DFT results

We ran vdW-DF2 on CaYLi$_{2}$Pb$_{2}$ (space group P-3m1) (cell parameters taken from CaYLi$_{2}$Sn$_{2}$) and found that its density of states within about 0.2 eV of the Fermi level is 0.458 states/eV per atom. When YMnCuAs$_{2}$ (space group I-4m2) is calculated with MS1 (remark: not the ground state), the density of states within about 0.2 eV of the Fermi level is 0.540 states/eV per atom, the spin polarisation near the Fermi level is -36.59 % and the largest spin moment on one atom is 3.415 μB. When Ca$_{4}$CuO$_{5}$ (space group I4/m) is calculated with PBEsol, the density of states within about 0.2 eV of the Fermi level is 0.333 states/eV per atom, the spin polarisation near the Fermi level is -96.04 % and the largest spin moment on one atom is 0.544 μB. When NbFe3 (space group Pm-3m) (on the lattice of VFe3) is calculated with PBEsol, the density of states within about 0.2 eV of the Fermi level is 1.041 states/eV per atom, the mean Fermi velocity is 3.698 10⁵ m/s, the spin polarisation near the Fermi level is -35.28 %, the shear modulus (Hill average) is 138.3 GPa, the Young's modulus (Hill average) is 369.2 GPa and the elastic constant C11 is 478.6 GPa. We ran r²SCAN+D3(BJ) on TiSn$_{2}$S$_{2}$Te$_{2}$Se$_{2}$ (space group C2/m) (remark: doubtful) and found that its density of states within about 0.2 eV of the Fermi level is 0.215 states/eV per atom. We ran LDA on Zr$_{4}$RuAlC$_{2}$ (space group P-6m2) and found that its density of states within about 0.2 eV of the Fermi level is 0.625 states/eV per atom. When Fe$_{5}$GaSi$_{2}$ (space group I4/mmm) (cell parameters taken from Fe$_{5}$GaGe$_{2}$) is calculated with LDA, the density of states within about 0.2 eV of the Fermi level is 0.520 states/eV per atom, the spin polarisation near the Fermi level is 17.31 %, the largest spin moment on one atom is 2.263 μB, the magnetocrystalline anisotropy (positive for an easy axis) is -0.007 meV/atom, the magnetocrystalline anisotropy per volume (positive for an easy axis) is -0.106 MJ/m³ and the orbital moment of the most magnetic element is 0.011 μB. When SnSe2 (space group R3m) (at 0.5 GPa) is calculated with r2SCAN, the density of states within about 0.2 eV of the Fermi level is 0.272 states/eV per atom and the mean Fermi velocity is 4.860 10⁵ m/s. When HfZr$_{2}$C$_{2}$ (space group P3m1) is calculated with BLYP, the density of states within about 0.2 eV of the Fermi level is 0.266 states/eV per atom. We ran r2SCAN on V3Cr3Ge2 (space group Pmm2) (+4.5% shear strain between [010] and [001]) and found that its density of states within about 0.2 eV of the Fermi level is 0.462 states/eV per atom, its energy relative to the unstrained cell is 9.097 meV/atom and its shear stress is 5.232 GPa. We ran MS-B86bl on La4Ge2SSe (space group Cmmm) (at 0.5 GPa) and found that its density of states within about 0.2 eV of the Fermi level is 0.259 states/eV per atom. We ran TM on WRu$_{5}$Al$_{4}$ (space group P4/mmm) and found that its density of states within about 0.2 eV of the Fermi level is 0.742 states/eV per atom.